DFT results

formula, system, functional, mean nearest-neighbor separation [Å], thickness excluding van der Waals radii [Å], shortest Fe nearest-neighbour distance [Å], longest Fe–X distance (X = first-shell neighbor) [Å], in-plane transverse strain [%]
AlFeP₂S₆, "two-dimensional crystal, -2.4% uniaxial strain along a shortest lattice vector", DFT-PBEsol, 2.130, 3.044, 2.430, 2.461, 0.775